[r2SCAN+rVV10] SrS(100) with a Mo₅Si₃(100) overlayer (remark: this method failed a lab check: work of separation): interfacial work of separation = 1.51 J/m2
[r2SCAN+rVV10 with HSE06 band edges] Co(0001)/LaPO₄(001) stack: ΦBn = 3.18 eV
[r2SCAN+rVV10] P63mc CdBr2(0001) [4H polytype] on F-43m InP(111)B: interfacial work of separation = 0.24 J/m2, shortest nearest-neighbour distance across the interface = 3.29 angstrom, interface dipole barrier = -0.36 eV
[r2SCAN+rVV10] BiGaO₃(100) with an Ag(111) overlayer: shortest nearest-neighbour distance across the interface = 2.29 angstrom, interface dipole barrier = 0.67 eV
[dielectric-dependent PBE0] amorphous Sc0.7Ta0.3O1.8 on GaN (remark: a learned potential made the glass): theoretical insulator band gap = 5.846 eV
[r2SCAN+rVV10 with HSE06 band edges] V₂C(010) on top of Si₂N₂O(010) (remark: this method failed a lab check: a barrier's change between two metals on one substrate): ΦBn = 3.08 eV, ΦBp = 3.57 eV
[HSE06 hybrid DFT] S in place of Ge at the interface of NiGe(001) on Ge(001), 1.03×10¹⁴ per cm² (remark: the contact is strongly strained; an idealized interface; the same calculation in r2SCAN failed its lab check): total energy with the impurity replacing Ge in the interior of Ge minus that with it at the main interface site = 2.18 eV, energy at the substitutional site in the third Ge atomic layer relative to the main interface site = 0.61 eV, energy at an interstitial site in the interface with respect to the main interfacial site = -0.07 eV, relative defect energy of X_Ge in the interface, referred to the main interface site = 0.03 eV, dopant energy on the Ge lattice site in the second NiGe atomic layer from the interface, relative to the primary interface site = 0.00 eV, relative energy (Ge site in bulk-like NiGe vs. main interface site) = 1.05 eV
[r2SCAN+rVV10 with HSE06 band edges] single-layer SnO/Ta(110) interface (remark: this method failed a lab check: a barrier's change between two contacts, against spectra): ΦBn = 1.536 eV, ΦBp = 2.452 eV